Computed values

Co8BC3 [#12], FM spin arrangement by HSE12 => N(E) within ~0.4 eV of EF 0.125 states/eV per atom, spin polarization near the Fermi level -3.17 %, largest on-site spin moment 1.379 μ_B
Mn2Pd4InAs [#166] by DFT-PBEsol => E_form -0.3 eV per atom
V3PO7 [#160], UUD spin structure by PBE0 => magnetic moment 0.2 Bohr magnetons per atom
FeCo3Pd3 [#8] by EAM (force field) => bulk elastic modulus 185 GPa
Mn3Fe3PtCo [#99] by DFT-PBEsol (remark: doubtful) => N(E) within ~0.2 eV of EF 1.191 states/eV per atom, spin polarization near the Fermi level 5.58 %, largest on-site spin moment 1.851 μ_B
Pt3TeS3Se2 [#156], (0001) plane strained biaxially by -2% by rev-vdW-DF2 => volume per atom 20 A^3/atom
Ta5Cr4 [#139], (110) plane strained biaxially by -2% by DFT-r2SCAN => volume per atom 15 A^3/atom
ordered Zr0.5Ti0.5Se2 [#12] by MACE-MPA-0 (machine-learned potential) => E_form -1.1 eV per atom
In3Ga2AsSb4 [#160] by PET-OMAD-S (machine-learned potential) (remark: without LO-TO splitting) => highest-frequency Γ mode without LO–TO splitting 235 cm⁻¹
ordered NiGe0.5Si0.5 [#11] by DFT-r2SCAN => shortest Si–X distance (X in the first shell) 2.263 Å, maximum distance from Si to its first-shell neighbors 2.395 Å
V3Mo13 [Amm2] by PET-MAD-S 1.6 (machine-learned potential) => E_form -0.1 eV per atom
InScBrI3 [#1] by MGGAC => electron effective mass 2.57 m₀